| Compound | Symmetry | System | Theory | Remark | Result | expt. |
|---|---|---|---|---|---|---|
| Au12Ge(001) surface | Im-3 | 3.8 Å film | PET-OMat-S (machine-learned potential) | - | specific surface energy 0.78 J/m^2 | - |
| WNbB(001) surface | Cmcm | 6.3 Å film | DFT (r2SCAN) | - | density of electronic states g(E) within roughly 0.2 eV on either side of the Fermi level 0.482 states/eV per atom | - |
| In2Ni(100) surface | Fddd | 7.9 Å film | DFT (PBEsol) | - | specific surface energy 0.92 J/m^2 | - |
| Cs2CaCl2I2 | I4/mmm | (100) surface, 10.8 Å film | r2SCAN+D4 | - | computed VBM–CBM gap 4.58 eV | - |
| GaAuAgTi | P4/nmm | - | MACE-MPA-0 (machine-learned potential) | - | bulk modulus B0 93 GPa | - |
| VTi2HfSe8 | P2/m | nanosheet, 2 layers | r2SCAN+D3(BJ) | doubtful | density of electronic states g(E) within roughly 0.2 eV on either side of the Fermi level 0.298 states/eV per atom | - |
| RhGeTe | Pbca | - | optB88-vdW | doubtful: it includes the strain energy of another functional's geometry | formation energy per atom -0.38 eV per atom | - |
| GeBi4STe6 | P-3m1 | Cl_Te center (site 3 of 3), 1 in 18 | optPBE-vdW | doubtful: it includes the strain energy of another functional's geometry | substitution energy -0.59 eV | - |
| KCoCl3 | P63/mmc | (10-10) surface, 17.7 Å film | DFT (PBEsol) | - | density of electronic states g(E) within roughly 0.2 eV on either side of the Fermi level 0.870 states/eV per atom; spin polarisation in the vicinity of the Fermi level -92.40 %; max. atomic spin moment ms 2.452 μ_B | - |
| CsTlF2 | C2/m | (010) surface, 8.3 Å film | DFT (r2SCAN) | - | VBM depth below vacuum 5.29 eV | - |
| CoV | Pm-3m | - | DFT (r2SCAN) | - | lattice constant a 2.889 angstrom; crystallographic density Dx 7.570 g/cc; average distance from each atom to its closest neighbor 2.502 angstrom; average nearest-neighbor distance around Co (CN = 8) 2.502 angstrom | - |
| Pd5Pt2(001) surface | C2/m | 12.2 Å film | DFT (r2SCAN) | - | average distance from each atom to its closest neighbor 2.709 angstrom; film thickness (nucleus to nucleus) 11.12 angstrom; minimum interatomic distance 2.669 angstrom | - |
| RbIF | - | (101) film, about 8 Å thick (on the ordered crystal's own axes), with Cs for the outermost Rb | hybrid DFT (HSE06) | - | computed Eg (direct) 2.728 eV | - |
| In2CuAsS2 | I-4m2 | Se_S center, 1 in 10 | PBEsol0 | doubtful | computed widest DOS gap near the Fermi level EF 1.270 eV; computed energy of the lowest unoccupied state relative to the highest occupied state 1.270 eV | - |
| PdKH(100) surface | Cmcm | 5.4 Å film | HISS+SOC | - | VBM depth below vacuum 3.53 eV | - |
| RhCa2F8(001) surface | C2/m | 4.2 Å film | vdW-DF2 | - | electron affinity χ 8.06 eV | - |
| Zn2Au3Sr | P6/mmm | Al_Zn center, 1 in 12 | DFT (PBEsol) | - | density of electronic states g(E) within roughly 0.4 eV on either side of the Fermi level 0.403 states/eV per atom | - |
| ordered SnS1.5Te0.5 | P1 | Se_Te center (site 1 of 2), 1 in 4 | DFT-LDA | - | density of electronic states g(E) within roughly 0.4 eV on either side of the Fermi level 0.146 states/eV per atom | - |
| AgAlSe2 | R-3m | (10-10) surface, 6.4 Å film | HSE12 | - | computed VBM–CBM gap 0.99 eV | bulk AgAlSe2 (chalcopyrite, I-42d): band gap 2.55 eV |
| Cu3TlSe2 | - | film with its surfaces parallel to the (100) planes, about 14 Å thick | hybrid DFT (HSE06) | - | VBM depth below vacuum 4.35 eV | - |
| GaIn2Sc2N5(010) surface | Immm | 4.6 Å film | hybrid DFT (HSE06) | - | electron affinity χ 2.84 eV | - |
| Al4Ni2CoIr | R-3m | Co_Ni^{×} center, 32-atom cell | DFT (r2SCAN) | - | largest host-atom relaxation distance 0.026 angstrom | - |
| Mn2Mg25Se27 | Imm2 | close pair | MACE-MPA-0 (machine-learned potential) | - | pair interaction energy (negative = attractive) 0.045 eV | - |
| Al4RuMo | Cmmm | - | DFT-LDA | - | density of electronic states g(E) within roughly 0.2 eV on either side of the Fermi level 0.908 states/eV per atom | - |